anatase-phase TiO₂, (001) film coherently strained to LaNiO₃, space group I41/amd / DD-PBE0 on r²SCAN+rVV10 geometries (remark: not checked against measurements) / computed band gap 3.41 eV
wurtzite Al0.75Sc0.25N with Ga on 25% of the cation sites, stress-free, one quasi-random Al24Sc12Ga12N48 cell / r²SCAN (remark: the same calculation in HSE06 missed its lab check) / computed band gap (counting any defect levels) 3.85 eV
antipolar orthorhombic (Pbca) ZrO₂ with Ge on 6.25% of cation sites and uncompensated O vacancies on 3.12% of O sites, fully relaxed, single Zr₃₀Ge₂O₆₂ SQS / LDA (remark: not checked against measurements) / computed band gap (counting any defect levels) 2.45 eV
perovskite modification of BaTiO₃, pseudomorphic (001) layer, equibiaxial strain -3%, crystal symmetry P4mm / LDA (remark: not checked against measurements) / computed band gap 1.88 eV
wurtzite GaN in which Ca replaces 12.5% of the cations and 4.17% of the N sites are left vacant for charge compensation, fully relaxed, single Ga₄₂Ca₆N₄₆ SQS / r²SCAN+rVV10 (remark: the same calculation in HSE06 missed its lab check) / computed band gap (counting any defect levels) 0.58 eV
anatase TiO₂ co-doped with 1 Er and 1 Ta on Ti sites per 8 formula units, most stable configuration found, fully relaxed cell, P1 symmetry / DD-PBE0 on r²SCAN+rVV10 geometries (remark: not checked against measurements; 4f levels left out) / computed band gap 3.64 eV
CaO / G0W0@PBEsol on r²SCAN+rVV10 geometries (remark: not checked against measurements) / computed band gap 6.41 eV; vs experiment: band gap 6.9 eV (direct, optical)
tetragonal (P42/nmc) ZrO₂ co-doped with La on 6.25% and Ge on 3.12% of the cation sites, with compensating vacancies on 1.56% of the O sites, fully relaxed, single Zr₂₉La₂GeO₆₃ SQS / HSE06 on r²SCAN+rVV10 geometries (remark: not checked against measurements) / computed band gap (counting any defect levels) 5.52 eV
TiO₂:F (rutile, 4 F_O + 1 V_Ti in 8 f.u.), minimum-energy configuration among those examined, no residual stress, sp. gr. C2/m / HSE06 on r²SCAN+rVV10 geometries (remark: not checked against measurements) / computed band gap 3.82 eV
monoclinic Hf₀.₅Zr₀.₅O₂ (P21/c) with uncompensated O vacancies on 1.56% of O sites, fully relaxed, single Hf₁₆Zr₁₆O₆₃ SQS / HSE06 on r²SCAN+rVV10 geometries (remark: not checked against measurements) / computed band gap (counting any defect levels) 2.39 eV
antipolar orthorhombic HfO₂ (space group Pbca) in which tantalum substitutes for 12.5% of the cations and nitrogen for 6.25% of the anions, fully relaxed, single Hf₂₈Ta₄O₆₀N₄ SQS / PBEsol (remark: not checked against measurements) / computed band gap (counting any defect levels) 2.90 eV
Mg-alloyed layered hexagonal ZnO (buckling fixed at zero) with an overall Mg cation fraction of 50% and doped and undoped layers alternating along the c axis, no applied stress or strain, modeled with a Zn₂₄Mg₂₄O₄₈ cell / HSE06 on r²SCAN+rVV10 geometries (remark: this method missed its lab check) / computed band gap (counting any defect levels) 3.03 eV